Calculated properties

At the r2SCAN+rVV10 level, a top Al atom (originally bonded to 3 O and 3 F) carrying 2 Cl (the surface has 2 F fewer) on fluorinated α-Al$_2$O$_3$(0001) with 15.3 F/nm² (1.37 nm² slab cell) (remark: a state may be metastable) shows a Bader partial charge on the aluminum atom of 2.57 e, a Q$_{Bader}$(ligands, total) of -1.62 e, an outward shift of the Al atom of 0.08 Å, a minimum Al-surface bond length of 1.77 Å and a number of surface bonds retained by the Al atom of 4.

According to r2SCAN+rVV10, the added Al atom (originally bonded to 5 F) carrying 2 NMe3 on alpha-AlF$_3$ (01-12) slab with one surplus AlF$_3$ formula unit on the surface (1.92 nm² slab cell) (remark: a state may be metastable) has a Bader partial charge on the aluminum atom of 2.59 e, a Q$_{Bader}$(ligands, total) of 0.15 e, an outward shift of the Al atom of 0.75 Å, a minimum Al-surface bond length of 1.81 Å and a number of surface bonds retained by the Al atom of 2.